Computed values

| formula | space group | system | experiment | method | remark | result |
|---|---|---|---|---|---|---|
| wurtzite GaN | P63mc | B on Ga's site next to Sc on Ga's site, charge +1, spin 1/2, about Cs symmetry, nucleus: N with 4 Ga at 1.93 to 1.96 Å, 2.98 Å from the atom with the most spin, mean of 2 alike | - | PBEsol on HSE06 geometries | - | isotropic hyperfine parameter A_iso of ¹⁴N 2.56 MHz; axial part b of the ¹⁴N hyperfine interaction (A∥ = a_iso + 2b) 3.28 MHz; quadrupolar coupling constant C_Q for nitrogen-14 0.26 MHz; Voronoi spin population of the atom 0.061 electrons |
| bare Nb(110) | - | reaction N2H4 → NH2* + NH2* (dissociative adsorption), 1.23 nm² cell | - | r2SCAN+rVV10 | not checked against measurements | binding energy before reaction (negative if bound) -1.72 eV; reaction energy relative to the separated reactants -5.10 eV |
| β-ZrF4(100) decorated with a single ZrF4 unit | - | ligand transfer F* + Zn(C2H5)2 → C2H5* + ZnF(C2H5), which hands C2H5 to the added Zr atom (originally bonded to 6 F), surface area of 1.54 nm² per cell | - | r2SCAN+rVV10 | not checked against measurements | initial-state adsorption energy E_ads (negative values indicate binding) -0.82 eV; reaction energy before product desorption, relative to the separated reactants -0.80 eV; reaction energy with the surface in its lowest-energy configuration found, separated reactants to separated products 0.76 eV |
| Al2Pt | Fm-3m | freestanding 2.92-nm-thick (110)-oriented thin film, 14-atomic-layer film with current flowing along [1-10] at 300 K | - | PBEsol + non-self-consistent spin-orbit coupling on rescaled r2SCAN geometries | not checked against measurements | ballistic Landauer conductance per width 24.1 G₀/nm; ballistic conductance per unit cross-sectional area 0.639 ×10¹⁵ S/m²; ballistic conductance per unit area normalised by its bulk value 0.746; conductivity normalised by its bulk value at the same constant τ 0.582 |
| reaction CHCHCHCCHCH* + O* → CHCHCCHCHC* + OH* on the Rh(100) surface | - | - | - | optB88-vdW//rev-vdW-DF2 | the same calculation in rev-vdW-DF2 missed its lab check | E_TS − E_IS, with the reactants adsorbed separately as the initial state 0.69 eV |
| uncovered (111) face of iridium | - | band of the Ir-C stretch of CH3 bonded to Ir (one mode per cell) at the reacting site before the step Me* → CH2* + H* (earlier: Me is adsorbed alone), in-plane cell area of 1.0 nm² | - | DFT (PBEsol) | such values missed their lab check in r2SCAN+rVV10 | vibrational frequency in the harmonic approximation 510 cm-1 |
| bare RuAl(110) | - | ordered monolayer of the carboxylic acid C13H23F3O2 (R-COOH → RCOO* + ½ H2, R = 12,12,12-trifluorododecyl), 3.19 molecules per nm², 2 per cell | - | BEEF-vdW on rev-vdW-DF2 geometries | not checked against measurements; r2SCAN+rVV10's magnetism here may be an artefact | energy of reaction per attached molecule starting from the unfunctionalised substrate and the gas (negative if downhill) -1.83 eV; work function of the bare surface 4.91 eV |
| a shorted capacitor of tetragonal (P4mm) PbZr0.5Ti0.5O3 (001) between TiN(001) electrodes | - | 17 cation planes thick, ending in (Zr,Ti)O2, ordered alloy, rock-salt TiN strained to fit the film, abrupt single-domain model | - | TASK on r2SCAN+rVV10 geometries | the same calculation in HSE06 missed its lab check; the electrode is strained by up to 5.5%; carriers spilled into the film in r2SCAN+rVV10, so barriers and fields reflect a pinned band edge, not the interface | Schottky barrier for electrons Φ_Bn (P away from the contact) 0.34 eV; electron barrier Φ_e at the interface with positive bound polarization charge -0.34 eV; hole Schottky barrier height with polarization pointing away from the interface 3.07 eV; φ_Bp at the interface where P points from the film into the electrode 3.75 eV |
| Pt | Fm-3m | open ledge with line direction [11-2] on the (111)-oriented surface, unreconstructed monolayer-high step modeled by a (465) vicinal slab with 13.8 Å terraces, site-averaged over Pt having 9 neighbors within a radius of 3.32 Å | - | DFT (PBEsol) | - | atomic shift from the bulk-truncated position perpendicular to the vicinal plane (positive toward the vacuum) -0.01 Å; mean bond-length relaxation (d − d_bulk)/d_bulk -0.6 %; ε_d − E_F (occupied states only) -2.78 eV |
| zinc-blende CdTe | F-43m | vacancy on the Te sublattice, spin magnetic moments of 1 and 0 μB in charge states +1 and 0, respectively | - | r2SCAN + one-dimensional multiphonon theory with HSE06 coupling | one charge is never the lowest (negative U); one vibration describes it poorly; from an extrapolated curve; such values missed their lab check badly, and real capture can be far faster | σ_p(T = 300 K) for direct multiphonon capture of a hole at a defect of charge 0 1.3e-15 cm² |
| diamond (C) | - | substitutional Ni, charge -2, spin 1, about C3v symmetry, nucleus: C with 4 C at 1.48 to 1.55 Å, 2.63 Å from the atom with the most spin, mean of 3 alike | - | r2SCAN on HSE06 geometries | in a test radical the isotropic part was over 25% off the all-electron value | A_iso(¹³C) -6.46 MHz; dipolar ¹³C hyperfine coupling constant T (A∥ = a_iso + 2T) 0.68 MHz |
| H solute in the Σ19 (331)/[1-10] symmetrical tilt grain boundary of fcc Cu | - | Cu substitutional site, 0.8 Å off the boundary plane, 1 solute/1.11 nm² | - | r2SCAN meta-GGA | this method missed its lab check; the solute relaxes over 1 Å off that site | segregation energy from interstitial solution in bulk copper (negative when the solute is bound) 0.54 eV |
| polar orthorhombic (Pca21) HfO2 with Ho on 12.5% of the cation sites and compensating vacancies on 3.12% of the O sites | - | stress-free, one quasi-random Hf28Ho4O62 cell, single domain, axis 1 the long one and 3 along the polarization as counted from fluorite | - | HSE06 hybrid DFT | not checked against measurements | elastic constant C44 80 GPa; elastic constant C55 59 GPa; elastic constant C66 103 GPa |
| formation of C5H5* and SiI3* from cyclo[CH(SiI3)CHCHCHCH]* on silicon-terminated HfSi(210) (axis convention b < c < a) | - | - | - | RPBE//rev-vdW-DF2 | not checked against measurements; an adsorbate has partly split | energy of reaction with all species adsorbed separately -1.48 eV |
| zinc-blende GaAs | F-43m | N interstitial, most stable configuration of each charge state | - | HSE06 hybrid DFT | - | (0/-1) charge transition level above the VBM 0.92 eV; linear pressure coefficient of ε(0/-1) − E_VBM -3 meV/GPa; pressure coefficient of the energy separation from the (0/-1) level up to the CBM 121 meV/GPa |
| amorphous In-Ga-Zn-O (In:Ga:Zn = 1:2:1) | - | O atom (neighbours Ga at 1.82 Å (which has 4 O), Ga at 1.85 Å (4 O), In at 2.30 Å (4 O); 3.62 Å from the defect) at an O vacancy (charge 0; the missing O was bonded to 1 In and 3 Ga; nearest metals Ga at 1.4 Å, In at 2.0 Å, Ga at 2.3 Å, Ga at 2.6 Å and Ga at 3.5 Å) | - | LAK on r2SCAN geometries | such values missed their lab check; a learned potential made the glass | ¹⁷O quadrupole coupling constant (C_Q) 5.44 MHz; electric field gradient asymmetry parameter 0.70 |
| gaseous XeF4 | - | name: xenon tetrafluoride | - | binary-encounter-Bethe (BEB) theory on G0W0 levels//ωB97X-D3(BJ) | this method missed its lab check | σ_max (total electron-impact ionization) 8.98 Å² |
| PtSe2 | P-3m1 | cleavage on the (0001) plane, 1T polytype | - | r2SCAN+rVV10 | this method missed its lab check; leaves out plastic flow and lattice trapping | mode I critical stress intensity factor from the Griffith criterion, minimized over crack-front directions 0.106 MPa m^0.5; maximum Griffith mode-I fracture toughness over crack-front directions 0.107 MPa m^0.5 |
| amorphous In-Ga-Zn-O (In:Ga:Zn = 2:1:3) | - | H atom (neighbours In at 1.83 Å (which has 5 O), In at 2.05 Å (5 O); nearest O at 2.61 and 2.72 Å) at an O vacancy holding two H (charge 0; as two H on metals; the missing O was bonded to 4 In; nearest metals In at 2.2 Å, In at 2.3 Å, In at 2.4 Å, In at 2.8 Å and Zn at 3.0 Å) | - | LAK on r2SCAN geometries | such values missed their lab check, which had only other elements; a learned potential made the glass | ²H quadrupolar coupling constant (C_Q) 0.063 MHz; electric field gradient asymmetry parameter 0.06 |
| gas-phase reaction Hf(MeCp)2(CH3)2 + cyclo[OSiH2OSiH2OSiH2] → Hf(OSiH2OSiH2OSiH2(cyclo[C(CH3)CHCHCHCH]))(MeCp)(CH3)2 | - | second reactant: a molecular model of a siloxane ring of three Si; surface modeled: silica | - | transition-state theory with Eckart tunneling on PBE0-D3(BJ)//ωB97X-D3(BJ) | not checked against measurements; another of the model's groups binds in the highest saddle, which may lie too low | log10 k at 100 °C (high-pressure limit, k in cm³ molecule⁻¹ s⁻¹) -41.6; log10 k at 200 °C (high-pressure limit, k in cm³ molecule⁻¹ s⁻¹) -36.2; log10 k at 300 °C (high-pressure limit, k in cm³ molecule⁻¹ s⁻¹) -32.7; log10 k at 400 °C (high-pressure limit, k in cm³ molecule⁻¹ s⁻¹) -30.1 |
| hydroxylated α-Al2O3(0001) surface with 15.3 bridging OH groups per nm² | - | surface O atom (bonded to 2 Al, and to Ta of the adsorbate; accepting an H bond from O; level with the adsorbate-free surface's top heavy atom) beside the adsorbed product of the step O-H* + Ta(NtBu)(NEt2)3 → O-Ta(NtBu)(NEt2)2* + HNEt2, at a coverage of 0.73/nm² | - | r2SCAN+rVV10 | the product may have lower forms | d_min(O–Al) 1.83 Å; length of the longest oxygen–aluminum bond 1.91 Å; O–Ta bond length to the adsorbate 2.02 Å; r(H···A) as hydrogen-bond acceptor from O–H 2.10 Å |
| Ge-I | - | substitutional Cd, at the measured lattice, charge -1, spin 1/2, about Cs symmetry, nucleus: Ge with 4 Ge at 2.44 to 2.46 Å, 6.25 Å from the atom with the most spin, mean of 2 alike | - | PBEsol on HSE06 geometries | probably depends on the cell's size; sensitive to the k-mesh; the isotropic part lacks core polarization | ⁷³Ge isotropic HF parameter a -2.79 MHz; b(⁷³Ge) (hyperfine tensor with A∥ = a + 2b) -1.49 MHz |
| gaseous Al2(C8H15N2)2(Et)4 (C8H15N2 has SMILES CCC(C)N=C1CCC[N-]1) | - | from the crystalline phase in P21/c with Z_prim = 2 | - | rev-vdW-DF2 | - | lowest harmonic wavenumber 33 cm-1 |
| isolated ZnO(0001) slab of 7 cation planes built from the P6_3mc wurtzite phase | - | 2×2 cell, with 2 × (OH⁻ added on the positive face and H⁺ added on the negative face), doped with 1 In for Zn and 1 N for O per 36 Å² cell, dopants in the outermost cation layer at the polarization's positive face | - | r2SCAN+rVV10 | not checked against measurements | shortest indium–nitrogen distance 2.25 Å; mean change in the vectors of bonds distant from the dopant sites 0.01 Å |
| Si(100)-(2×1) surface with every surface dimer terminated by one Cl per atom | - | etch step (*Si)SiCl3 + Br(g) → *Si• + SiBrCl3(g) (Br• breaking the last Si-Si back bond; once the site has reacted with 2 Cl2), surface area of 1.18 nm² per cell | - | rev-vdW-DF2//r2SCAN+rVV10 | r2SCAN+rVV10 missed its lab check on barriers; a lower path may exist; includes the strain of a crowded layer; its electronic state is in doubt; semilocal DFT tends to lower or remove radicals' barriers | reverse activation barrier relative to the adsorbed products 4.04 eV |
| rutile SnO2 | P4_2/mnm | Cd substituting for Sn, μ_tot(q = +1) = 3 μB, μ_tot(q = 0) = 2 μB, q = 0 in a metastable atomic configuration | - | HISS + one-dimensional multiphonon theory with HSE06 coupling | such values missed their lab check badly, and real capture can be far faster | σ_p(T = 300 K) for direct multiphonon capture of a hole at a defect of charge 0 1.4e-16 cm² |
| baddeleyite-type HfO2 | - | Ti substituting for Hf complexed with the H interstitial, spin magnetic moments of 1 and 2 μB in charge states -2 and -3, respectively | - | HISS | the pair isn't bound at some charges; such values missed their lab check | lattice relaxation energy in charge state -2, starting from the relaxed structure of charge state -3 1.11 eV; Huang–Rhys factor for lattice relaxation after the charge-state change -3 → -2, evaluated in charge state -2 19; energy of the effective phonon mode at charge -2, 1D configuration coordinate for the -2/-3 transition 53 meV; lattice relaxation energy in charge state -3, starting from the relaxed structure of charge state -2 1.08 eV; Huang–Rhys factor for lattice relaxation after the charge-state change -2 → -3, evaluated in charge state -3 20; energy of the effective phonon mode at charge -3, 1D configuration coordinate for the -2/-3 transition 48 meV |
| N/Mo(100) at a coverage of 5.1 atoms/nm² | - | recoil ejection of Mo from the surface, Mo given 7.589 eV along the outward surface normal, 9 Mo-Mo and 2 Mo-N bonds to the rest of the surface, Δz = 0.44 Å below the highest atom, 0.79 nm² cell, 0 K, single run | - | r2SCAN molecular dynamics | - | increase in potential energy at t = 14.81 fs 1.33 eV; increase in potential energy at t = 28.15 fs 2.61 eV; increase in potential energy at t = 47.8 fs 4.18 eV; increase in potential energy at t = 70.25 fs 5.42 eV; increase in potential energy at t = 98.32 fs 6.14 eV; increase in potential energy at t = 137.62 fs 6.57 eV |
| Al2Au | Fm-3m | freestanding nanowire (growth direction [110], diameter 0.57 nm), 6-atom Al4Au2 repeat unit | undoped Al2Au (Fm-3m): band gap 0 eV (a metal, no gap) | RPBE on rescaled r2SCAN geometries | partly reconstructed from the ideal cut; run without spin, though it may be magnetic | calculated E_g 0.07 eV |
| gaseous Nb(SiMe3)Cl4 | - | name: tetrachloro(trimethylsilyl)niobium | - | G0W0@ωB97X-D3(BJ)//ωB97X-D3(BJ) | not checked against measurements | negative of the energy of occupied level 13 relative to vacuum, counted from the highest, degenerate levels grouped 14.1 eV; negative of the energy of occupied level 14 relative to vacuum, counted from the highest, degenerate levels grouped 14.6 eV; negative of the energy of occupied level 15 relative to vacuum, counted from the highest, degenerate levels grouped 15.0 eV; negative of the energy of occupied level 16 relative to vacuum, counted from the highest, degenerate levels grouped 15.9 eV; negative of the energy of occupied level 17 relative to vacuum, counted from the highest, degenerate levels grouped 22.3 eV; negative of the energy of occupied level 18 relative to vacuum, counted from the highest, degenerate levels grouped 23.2 eV |
| an extra Zn atom in amorphous SiOCN with 11% H | - | charge 0, mean over cells | - | r2SCAN meta-GGA | not checked against measurements; the glass is a bond-switching model; a lower path may be missing; an electronic state is unsure | barrier to diffuse 10 Å from its lowest-energy site 2.71 eV |
| Mo2N | I41/amd | Cr migration by the interstitial mechanism | - | optB86b-vdW on r2SCAN geometries | not checked against measurements; the host's order may not be its lowest; the perfect host can distort, which makes this less sure | migration barrier E_m (∥ [001]) 0.19 eV; migration barrier in all three dimensions 0.31 eV; formation energy of the highest transition state for Cr migration, referenced to bulk Cr 4.59 eV |